{"compound": "HoB12(001) slab", "space_group": "Fm-3m, #225", "system": "3.7 Å slab", "method": "PBEsol+U", "remark": "doubtful: the cell isn't fully relaxed", "net magnetization [μ_B/atom]": 0.27}
{"compound": "In2GaP2As", "space_group": "Cm, #8", "system": "neutral In vacancy (VIn) (site 1 of 4), calculated in a cell of 36 atoms", "method": "GGA-PBEsol", "remark": "doubtful: it relaxed to a cell whose proportions differ from the given one's by over 8%", "net spin magnetic moment per cell [μB]": 0.479, "maximum atom-resolved spin moment [μB]": 0.077}